Computed values

- aluminum: r2SCAN cell length a 3.989 angstrom; vs experiment: a = 4.05 Å (fcc, 298 K, X-ray diffraction)
- K3Mo2O7I (space group P63/mmc), W substituting for Mo, 1 in 4: PBEsol cell length a 6.104 angstrom, c 15.73 angstrom, mean distance between the dopant and its 4 nearest neighbours 1.795 angstrom, relative change in volume per atom 0.447 %
- NbWS2Se2 (space group P-6m2), Cl substituting for Se, 12.5% Cl: rev-vdW-DF2 cell length a 3.287 angstrom, c 12.66 angstrom, mean distance between the dopant and its 3 nearest neighbours 2.540 angstrom, relative change in volume per atom -0.634 %
- Hf2Pt2S7Se (space group P1): r²SCAN+D3(BJ) cell length a 3.593 angstrom, lattice parameter b 5.941 angstrom, c 12.08 angstrom
- RuCoNiAl (space group F-43m): PBEsol cell length a 5.745 angstrom
- rhombohedral lead fluoride (space group R3̄m), Bi substitutional on Pb (Bi_Pb), under -3% of biaxial strain in the (111) plane, 25% Bi: PBEsol cell length a 4.041 angstrom, c 10.79 angstrom, mean distance between the dopant and its 8 nearest neighbours 2.552 angstrom, relative change in volume per atom 2.027 %
- In4Te2SeS (space group P3m1), Bi substituting for Te (site 2 of 2), under -3% of biaxial strain in the (0001) plane, 25% Bi: PBE+D3(BJ) cell length a 4.024 angstrom, c 17.47 angstrom, mean distance between the dopant and its 3 nearest neighbours 3.008 angstrom, relative change in volume per atom 1.014 %
- WMoSeTe3 (space group P3m1): rev-vdW-DF2 cell length a 3.477 angstrom, c 13.81 angstrom